Computed values

| Crystal | Space group | Case | Theory | Remark | Result |
|---|---|---|---|---|---|
| Ag2SnTeSe2 | Cmc2_1 | substitutional europium on the silver site, at the allowed chemical potentials that minimize its formation energy | r²SCAN+rVV10 with HSE06 band edges | further charges may be stable | E_form at the VBM (q = +1) 0.36 eV |
| Sr2BN2F | Pnma | B on N's site, site 4c at 0.32 0.25 0.73, in the growth that favours it most | r²SCAN with HSE06 band edges | - | E_form at the VBM (q = +2) 1.76 eV; E_form at the VBM (q = +1) 2.34 eV; E_form at the VBM (q = 0) 2.98 eV; E_form at the VBM (q = -1) 5.21 eV; E_form at the VBM (q = -2) 8.34 eV |
| Ge7Si25 | P1 | germanium vacancy defect, Wyckoff 1a (1.0, 0.99, 0.25), at the chemical potential limit that most favors the defect | r²SCAN with HSE06 band edges | further charges may be stable | E_form at the VBM (q = +2) 4.75 eV; E_form at the VBM (q = -1) 4.22 eV; E_form at the VBM (q = -2) 5.15 eV; E_form at the VBM (q = -3) 6.67 eV |
| Mg6SeS5 | C2/m | substitutional nitrogen on the sulfur site, 4g (0, 0.33, 0), in the defect's most favourable growth limit | r²SCAN with HSE06 band edges | - | E_form at the VBM (q = +1) 2.20 eV; E_form at the VBM (q = 0) 2.28 eV; E_form at the VBM (q = -1) 2.78 eV |